First-principles data

Compound  Case  Functional  Remark  Result
α-cristobalite SiO2(101) with 4.9 single silanols per nm²  reaction O-H* + Si2Cl6 → O-Si(SiCl3)Cl2* + HCl (first ligand exchange; SiCl3 = trichlorosilyl), 1.63 nm² cell  HSE06-D3(BJ)//r2SCAN+rVV10  not checked against measurements  pre-reaction adsorption energy, negative when bound -0.68 eV; energy change on going from the separated reactants to the separated products -0.70 eV; pre-desorption reaction energy, from separated reactants to adsorbed products -0.86 eV; energy of desorption of the gaseous product 0.16 eV
carbon at the Σ13 (510)[001] symmetric tilt boundary of face-centered cubic Cu  one solute per 0.98 nm² of boundary area  RPBE  only its sign in r2SCAN was checked against measurements  Rice-Wang change in work of separation per solute atom, solute left in its as-cleaved position (negative if embrittling) -0.11 eV